With PBEsol+SOC, we obtain for nickel oxide (NiO) in P3m1 a net spin moment of 0.9 μ_B/atom.